Task: estimate the HSE06 result for FeMnNa$_2$F$_7$ [Imma, no. 74].
Answer: calculated minimum direct band gap 2.06 eV

Task: estimate the HSE06 result for AuAg$_3$O$_2$ [R$\bar{3}$m, no. 166].
Answer: calculated minimum direct band gap 1.61 eV, calculated electronic band gap E$_g$ with SOC included 1.62 eV and calculated lowest direct energy gap with spin–orbit effects 1.68 eV

Task: estimate the GW (G0W0@r²SCAN) result for MgNaSb [P4/nmm, no. 129].
Answer: calculated minimum direct band gap 2.20 eV, Z(VBM) 0.77, quasiparticle weight at the conduction band minimum 0.78, calculated electronic band gap E$_g$ with SOC included 1.88 eV and calculated lowest direct energy gap with spin–orbit effects 2.01 eV

Task: estimate the HSE06 result for SrCa2PdO5 [Immm].
Answer: calculated minimum direct band gap 1.74 eV and calculated electronic band gap E$_g$ with SOC included 1.47 eV

Task: estimate the HSE06 result for OsRbHBr$_6$ [P1, no. 1].
Answer: calculated minimum direct band gap 1.55 eV

Q: What does HSE06 give for langbeinite-type Zr$_2$Ba$_2$Si$_3$O$_{12}$?
A: The calculated minimum direct band gap is 6.15 eV and the calculated electronic band gap E$_g$ with SOC included is 6.14 eV.

Task: estimate the HSE06 result for Pd$_2$Te$_3$ [Pmmn, no. 59].
Answer: calculated minimum direct band gap 1.08 eV, calculated electronic band gap E$_g$ with SOC included 0.54 eV and calculated lowest direct energy gap with spin–orbit effects 1.10 eV

Q: What does HSE06 give for NbOIBr [C2, no. 5]?
A: The calculated minimum direct band gap is 1.87 eV, the calculated electronic band gap E$_g$ with SOC included is 1.54 eV and the calculated lowest direct energy gap with spin–orbit effects is 1.78 eV.

Q: What does HSE06 give for paraelectric K$_2$SeO$_4$?
A: The calculated minimum direct band gap is 5.99 eV and the calculated electronic band gap E$_g$ with SOC included is 5.99 eV.

Q: What does HSE06 give for TiAg$_2$CaF$_8$ [P2/m, no. 10]?
A: The calculated minimum direct band gap is 3.48 eV and the calculated electronic band gap E$_g$ with SOC included is 3.38 eV.

Task: estimate the HSE06 result for SrB$_2$S$_4$ [Cccm, no. 66].
Answer: calculated minimum direct band gap 3.49 eV and calculated electronic band gap E$_g$ with SOC included 3.46 eV

Task: estimate the HSE06 result for NpK$_2$GeTe$_4$ [P2/m, no. 10].
Answer: calculated minimum direct band gap 0.99 eV

Task: estimate the HSE06 result for ThLi$_2$K$_2$Se$_4$ [C2/m, no. 12].
Answer: calculated minimum direct band gap 2.94 eV, calculated electronic band gap E$_g$ with SOC included 2.86 eV and calculated lowest direct energy gap with spin–orbit effects 2.88 eV

Task: estimate the HSE06 result for Mn$_6$O$_5$F$_7$ [P1, no. 1].
Answer: calculated minimum direct band gap 0.29 eV

Q: What does HSE06 give for Fr4BeBi2 [R-3m]?
A: The calculated minimum direct band gap is 1.01 eV, the calculated electronic band gap E$_g$ with SOC included is 0.50 eV and the calculated lowest direct energy gap with spin–orbit effects is 0.50 eV.

Task: estimate the HSE06 result for C14H9ClF2O2S [P-1].
Answer: calculated minimum direct band gap 4.35 eV and calculated electronic band gap E$_g$ with SOC included 4.34 eV

As measured, HfSiO4 (amorphous) has a band gap of 6.0 eV.
Task: estimate the HSE06 result for hafnon (HfSiO$_4$).
Answer: calculated minimum direct band gap 7.63 eV, calculated electronic band gap E$_g$ with SOC included 7.24 eV and calculated lowest direct energy gap with spin–orbit effects 7.63 eV

Q: What does HSE06 give for FeSr$_3$SbO$_7$ [I4mm, no. 107]?
A: The calculated minimum direct band gap is 3.15 eV and the calculated electronic band gap E$_g$ with SOC included is 2.50 eV.

Task: estimate the HSE06 result for PdAg$_3$Br$_7$ [Cm, no. 8].
Answer: calculated minimum direct band gap 1.10 eV and calculated electronic band gap E$_g$ with SOC included 0.80 eV

Task: estimate the HSE06 result for AuBa$_2$P [Fm$\bar{3}$m, no. 225].
Answer: calculated minimum direct band gap 1.30 eV, calculated electronic band gap E$_g$ with SOC included 0.97 eV and calculated lowest direct energy gap with spin–orbit effects 1.24 eV

Task: estimate the HSE06 result for Zn$_2$LiK$_3$H$_8$ [P$\bar{3}$m1, no. 164].
Answer: calculated minimum direct band gap 5.50 eV and calculated electronic band gap E$_g$ with SOC included 5.13 eV

Q: What does r²SCAN+rVV10 give for C$_6$H$_{16}$Cl$_2$GeP$_2$ [C2/c, no. 15]?
A: The calculated minimum direct band gap is 4.03 eV.

Q: What does HSE06 give for UIn$_3$Cl$_7$ [Cm, no. 8]?
A: The calculated minimum direct band gap is 2.19 eV.

Q: What does HSE06 give for CsAsSe$_2$ [Pbca, no. 61]?
A: The calculated minimum direct band gap is 2.14 eV and the calculated electronic band gap E$_g$ with SOC included is 1.98 eV.